With PBEsol, we obtain for CaAl$_2$ZrO$_6$ (space group R32, rhombohedral) a directionally averaged hole effective mass (harmonic mean) of 0.974 m₀. Calculations on Sn2Si3 (space group Cm) (+1% biaxial strain in the (001) plane) with PBEsol yield an a of 21.73 Å, a lattice parameter b of 4.195 Å, a c-axis lattice parameter of 5.835 Å, a density of 4.171 g/cc, a nearest-neighbor distance averaged over all atoms of 2.473 Å and a distance from tin to the closest atom in its first coordination shell of 2.580 Å. With revPBE, we obtain for In$_2$GeSiO$_7$ (space group C2/m, monoclinic) (C2/m atomic arrangement with 0% mixed pairs) a V/N of 13.3 Å³ per atom. Calculations on cobalt(II) telluride (space group P6$_3$/mmc, hexagonal) (under biaxial strain of +0.75% in the (0001) plane) with MACE-MPA-0 (machine-learned potential) yield a minimum optical phonon frequency ω$_{min}$ at the Γ point (imaginary modes negative) of 63.59 cm^-1. With AM05, we obtain for Ti$_3$N$_2$O$_3$ (space group Cmc2$_1$, orthorhombic) (under biaxial strain of +2.4% in the (001) plane) a CBM effective mass of 1.65 m₀. Calculations on a two-dimensional crystal of ordered W$_{0.25}$Mo$_{0.75}$S$_3$ with PBEsol yield a work function φ of 5.32 eV. Calculations on TaWSe4 (space group Pmmn) (+2% uniaxial strain along [001]) with PBE+D3(BJ) yield an a of 3.340 Å, a lattice parameter b of 12.63 Å, a c-axis lattice parameter of 5.927 Å, a density of 9.044 g/cc, a nearest-neighbor distance averaged over all atoms of 2.558 Å and a distance from selenium to the closest atom in its first coordination shell of 2.551 Å. When unstrained W0.50Ta0.50Se2 (alloy, CdCl2 type, R-3m) is measured, the density is 8.999 g/cm³ (powder, X-ray density). With MACE-MPA-0 (machine-learned potential), we obtain for Fe$_5$Co$_2$Pd$_2$Ni (space group Amm2, orthorhombic) (under uniaxial strain of +2% in the [100] direction) a strain energy per atom of 1.248 meV/atom and a stress along the uniaxial loading direction (positive for tension) of 1.446 GPa.